{"compound": "C_O in an amorphous-Al2O3 stack with TiN(001) electrodes on both sides", "system": "at interface 1, 2.1 Å away from the last atomic plane of the electrode, bonded to 3×Al and 1×Ti, 8.6×10¹³ cm⁻²", "method": "LAK", "remark": "one site in one model; includes a wider rearrangement of the stack; not checked against measurements", "formation energy at the electrode's Fermi level (against graphite and O2 molecules) [eV]": 6.26}
{"compound": "TiN(001)/m-HfO2(010)/TiN(001) stack with an interstitial F", "system": "in the electrode, 2.3 Å from interface 1, 9.4×10¹³ cm⁻²", "method": "DFT (PBEsol)", "remark": "one site in one model; the defect moves or rebonds away from this site; not checked against measurements", "formation energy at the electrode's Fermi level (against F2 molecules) [eV]": 0.76}
{"compound": "an O vacancy in a stack of orthorhombic Hf0.5Zr0.5O2 between W(001) electrodes", "system": "2.0 Å from the electrode's outer plane at interface 1, at a site bonded to 2 Hf + 1 W, 7.5×10¹³ per cm²", "method": "DFT (r2SCAN)", "remark": "one site in one model; not checked against measurements", "formation energy at the electrode's Fermi level (against O2 molecules) [eV]": 5.79, "scavenging energy to move this site's O into the electrode (negative if favourable) (between the electrode's inner atoms) [eV]": 5.40, "energy to move this site's O to the nearer interface (negative if favourable) [eV]": 0.71}
{"compound": "F replacing O in the Pt(111)/m-HfO2(010)/Pt(111) MIM stack", "system": "at interface 1, 2.4 Å away from the last atomic plane of the electrode, bonded to 2×Hf and 1×Pt, 9.4×10¹³ cm⁻²", "method": "LAK", "remark": "one site in one model; run without spin; not checked against measurements", "formation energy at the electrode's Fermi level (against F2 molecules and O2 molecules) [eV]": -1.29}
{"compound": "O on N's site in a stack of amorphous HfO2 between TaN(001) electrodes", "system": "in the electrode's outer plane at interface 1, at a site bonded to 1 Hf + 5 Ta, 8.0×10¹³ per cm²", "method": "DFT (r2SCAN)", "remark": "one site in one model; not checked against measurements", "formation energy at the electrode's Fermi level (against O2 molecules and N2 molecules) [eV]": -0.99}
{"compound": "Cl_O in the Ti3AlC(001)/m-HfO2(001)/Ti3AlC(001) stack", "system": "in m-HfO2, 8.8 Å from the outermost atomic plane of the electrode at interface 1, coordinated by 3 Hf, 7.5×10¹³ cm⁻²", "method": "hybrid DFT (HSE06)", "remark": "one site in one model; run without spin; not checked against measurements", "formation energy at the electrode's Fermi level (against Cl2 molecules and O2 molecules) [eV]": 5.60}
{"compound": "an O vacancy in a stack of monoclinic ZrO2(010) between TiN(001) electrodes with 5.5 more O per nm²", "system": "6.7 Å from the electrode's outer plane at interface 1, in the monoclinic ZrO2, at a site bonded to 3 Zr, 9.2×10¹³ per cm²", "method": "hybrid DFT (HSE06)", "remark": "one site in one model; a lone defect's would differ; far spins add noise; not checked against measurements", "formation energy at the electrode's Fermi level (against O2 molecules) [eV]": 5.47, "scavenging energy to move this site's O into the electrode (negative if favourable) (on an inner site of the electrode's N, which is pushed towards the interface or into it) [eV]": 4.55, "scavenging energy to move this site's O into the electrode (negative if favourable) (in a vacancy of N that the electrode already has) [eV]": 1.02, "energy to move this site's O to the nearer interface (negative if favourable) [eV]": 3.54}
{"compound": "an O vacancy in a stack of amorphous HfO2 between W(110) electrodes", "system": "5.8 Å from the electrode's outer plane at interface 1, in the amorphous HfO2, at a site bonded to 4 Hf, 8.8×10¹³ per cm²", "method": "DFT (r2SCAN)", "remark": "one site in one model; not checked against measurements", "formation energy at the electrode's Fermi level (against O2 molecules) [eV]": 6.02, "scavenging energy to move this site's O into the electrode (negative if favourable) (between the electrode's inner atoms) [eV]": 6.20, "energy to move this site's O to the nearer interface (negative if favourable) [eV]": 1.52}